First-principles data

compound, system, functional, remark, result
"CoCp2 adsorbed on bare NiSi(010), in the setting Pnma, whose b is the shortest axis", "intact molecule, surface coverage 0.89 nm^-2", r²SCAN+rVV10, "partly dissociated, with a bond stretched by over 18%; the thin slab distorts; the surface is metastable, as it has a lower form; a bond of the surface opens", "shortest Co-Si bond length between adsorbate and surface 2.29 Å; shortest C-Ni bond length between adsorbate and surface 2.27 Å; largest Co-C bond length change, adsorbed minus free molecule 2.134 Å; largest C-C bond length change upon adsorption 0.090 Å; largest C-H bond length change, adsorbed minus free molecule 0.074 Å"
Co(CH2CHCH2)(CO)3 adsorbed on Si-terminated CoSi2(111) precovered with 5.4 CH3 per nm², 1.49 nm² cell, rev-vdW-DF2, the surface itself rearranges, minimum adsorbate–surface Co–Si distance 2.67 Å; shortest bond from adsorbate Co to surface Co 2.70 Å; minimum adsorbate–surface C–Si distance 1.91 Å; minimum adsorbate–surface C–Co distance 1.82 Å; minimum adsorbate–surface O–Si distance 1.80 Å; length of the longest Co-C bond within the adsorbed species 2.18 Å